| compound | symmetry | method | result |
|---|---|---|---|
| C24H26N4 | P-1 | r²SCAN+rVV10 shifted to the HSE06 gap | refractive index at 589 nm (at 18° from a) 1.61; refractive index at 589 nm (at 40° from c) 1.77; refractive index at 589 nm (at 28° from b) 2.21 |
| Ag1 O7 P2 Pd1 | C2, no. 5 | r²SCAN shifted to the HSE06 gap | refractive index at 589 nm (at 42° from c) 1.92; refractive index at 589 nm (along b) 2.07; refractive index at 589 nm (at 27° from a) 2.04 |
| O6 Sb1 Sn1 V1 | P-31c, no. 163 | r²SCAN+U shifted to the HSE06 gap | refractive index at 589 nm (across c) 2.18; refractive index at 589 nm (along c) 2.03 |
| Ag2 F5 Y1 | Pnma, no. 62 | r²SCAN shifted to the HSE06 gap | refractive index at 589 nm (along a) 1.67; refractive index at 589 nm (along b) 1.68; refractive index at 589 nm (along c) 1.68 |
| C6H6CuIN2O | P21/c | r²SCAN+rVV10 shifted to the HSE06 gap | refractive index at 589 nm (along b) 1.81; refractive index at 589 nm (at 30° from c) 2.03; refractive index at 589 nm (at 12° from a) 2.05 |
| Cl8 Co2 Li1 Tl3 | P-3m1, no. 164 | r²SCAN+U+rVV10 shifted to the HSE06 gap | refractive index at 589 nm (across c) 1.91; refractive index at 589 nm (along c) 2.00 |
| HgFeNpO6 | P42nm | r²SCAN+U shifted to the HSE06 gap | refractive index at 589 nm (across c) 2.92; refractive index at 589 nm (along c) 2.85 |
| CsRbTiBr6 | P312 | r²SCAN+rVV10 shifted to the HSE06 gap | refractive index at 589 nm (across c) 1.95; refractive index at 589 nm (along c) 2.02 |
| F8 Hg1 Na2 Zn1 | P-1, no. 2 | r²SCAN shifted to the HSE06 gap | refractive index at 589 nm (at 45° from a) 1.48; refractive index at 589 nm (at 27° from c) 1.95; refractive index at 589 nm (at 42° from b) 2.90 |
| La1 P1 S4 | P21/m, no. 11 | r²SCAN+rVV10 shifted to the HSE06 gap | refractive index at 589 nm (at 6° from c) 2.32; refractive index at 589 nm (along b) 2.40; refractive index at 589 nm (nearly perpendicular to the bc plane) 2.48 |
| Tl2Mn(H2P2O7)2·2H2O | P-1, no. 2 | r²SCAN+U shifted to the HSE06 gap | refractive index at 589 nm (at 58° from b) 1.63; refractive index at 589 nm (at 46° from b) 1.64; refractive index at 589 nm (at 26° from c) 1.67 |
| Br4 Cl2 Tl2 W1 | C2/m, no. 12 | r²SCAN+U+rVV10 shifted to the HSE06 gap | refractive index at 589 nm (along b) 2.35; refractive index at 589 nm (at 65° from a) 2.63; refractive index at 589 nm (at 18° from c) 2.83 |
| Br1 Cl1 Cs6 O2 | R3, no. 146 | r²SCAN+rVV10 shifted to the HSE06 gap | refractive index at 589 nm (across c) 1.79; refractive index at 589 nm (along c) 1.78 |
| K2Po(OH)6 | R-3 | r²SCAN shifted to the HSE06 gap | refractive index at 589 nm (across c) 1.84; refractive index at 589 nm (along c) 1.85 |
| NaSn2IBr4 | C2/m | r²SCAN+rVV10 shifted to the HSE06 gap | refractive index at 589 nm (at 28° from c) 2.39; refractive index at 589 nm (along b) 2.70; refractive index at 589 nm (at 52° from a) 2.80 |
| K2BaThO4 | P2/m | r²SCAN shifted to the HSE06 gap | refractive index at 589 nm (at 33° from a) 1.79; refractive index at 589 nm (along b) 1.86; refractive index at 589 nm (at 12° from c) 1.89 |